According to MACE-MPA-0 (machine-learned potential), cubic Cd-Rh-Ni-Tl compound CdRhNiTl (space group F-43m, No. 216) has a formation energy from the elements of 0.08 eV atom⁻¹.
According to SevenNet-0 (machine-learned potential), orthorhombic LuCuOS (space group Cmme, No. 67) has a volume per atom of 15.6 Å3/atom.
According to rVV10, monoclinic ReSeTe (space group Pm, No. 6) has a wavenumber of the lowest-lying optical phonon at the Brillouin zone centre (negative if imaginary) of 90.58 cm^-1.
According to HISS+SOC, tetragonal MoGeAs (space group P4/nmm, No. 129) (fixed NbGeAs cell) has an electronic density of states near the Fermi level (within about 0.2 eV) of 0.485 states/eV per atom.
According to HSE12+SOC, tetragonal Al-Zn-Ga compound Al₄ZnGa (space group P4/mmm, No. 123) has a volume per atom of 16.2 Å3/atom.
According to PBEsol, tetragonal BeCd₂STe₂ (space group I-4m2, No. 119) (remark: without LO-TO splitting) has a top zone-centre optical mode of 458 cm^-1.
According to LDA, rhombohedral ordered ZnAl₁.₅In₀.₅O₄ (space group R-3m, No. 166) (remark: doubtful: it includes the strain energy of another functional's geometry) has a formation energy from the elements of -2.84 eV atom⁻¹.
Experimentally, BaMgF4 (Cmc21) has a refractive index of 1.4604 (single crystal, middle principal value). According to r2SCAN, orthorhombic barium magnesium fluoride (space group Cmcm, No. 63) has a wavenumber of the lowest-lying optical phonon at the Brillouin zone centre (negative if imaginary) of -72.39 cm^-1, a relative permittivity ε_r (electronic contribution, averaged over directions) of 2.260 and a direction-averaged n(0) of 1.503.
According to r2SCAN, tetragonal ordered CuSn₀.₅Si₀.₅S₂ (space group I-42m, No. 121) has a directionally averaged hole effective mass (harmonic mean) of 0.507 m_0.
According to r2SCAN+D4, rhombohedral H₃SBr (space group R3m, No. 160) (under uniaxial strain of +3% in the [1-100] direction) has a calculated minimum direct band gap of 4.827 eV.
According to optB86b-vdW, tetragonal ZrNbGe₂Sb₂ (space group P4mm, No. 99) has a formation energy from the elements of -0.51 eV atom⁻¹.
At the WC level, tetragonal Nb-W-Rh-Al compound NbWRhAl (space group P4mm, No. 99) shows an electronic density of states near the Fermi level (within about 0.2 eV) of 0.773 states/eV per atom and a mean magnitude of the group velocity on the Fermi surface of 3.115 10⁵ m/s.